Calculated properties

rhombohedral Cs3NbSe3Te [R3m, no. 160]; MACE-MPA-0 (machine-learned potential); E_f -1.1 eV per atom
tetragonal Au2ZnSiO4 [I-4, no. 82]; r2SCAN; E_f -1.2 eV per atom
rhombohedral PbCaS2 [R-3m, no. 166]; PBEsol; E_f -1.4 eV per atom
rhombohedral Zn7S3SeTe3 [R3m, no. 160]; PBEsol; E_f -0.6 eV per atom
trigonal Ti6Al2N [P-3m1, no. 164]; r2SCAN+D3(BJ)-ATM; E_f -0.7 eV per atom
orthorhombic SrEuIr4Ge4 [Cmmm, no. 65]; MACE-MPA-0 (machine-learned potential); E_f -0.7 eV per atom
Rb2PbF2Cl2 [I4/mmm]; SevenNet-l3i5 (machine-learned potential); E_f -2.2 eV per atom
rhombohedral Y2PtTe [R-3m, no. 166]; LDA (remark: doubtful: it includes the strain energy of another functional's geometry); E_f -1.3 eV per atom
rhombohedral Sr2TlInCl6 [R3, no. 146]; PBEsol; E_f -1.9 eV per atom
tetragonal SrCdSi [I-4m2, no. 119]; TM; E_f -0.3 eV per atom
rhombohedral Ag3Si2 [R-3m, no. 166]; HSE06; E_f 0.3 eV per atom
Ta4W2Ru3 [P-3m1]; LDA; E_f -0.1 eV per atom
tetragonal CsKPdH2 [I4mm, no. 107]; RPA@r2SCAN; E_f -0.3 eV per atom
monoclinic Cu2HgSiSTe2Se [Cm, no. 8]; PBEsol; E_f -0.2 eV per atom
alpha-AuTi3; PBEsol; E_f -0.3 eV per atom
orthorhombic AuIn [Pnma, no. 62]; r2SCAN; E_f -0.3 eV per atom [measured: AuIn (phase not stated): formation enthalpy = -10.8 kcal/mol, or -0.234 eV/atom (298.15 K)]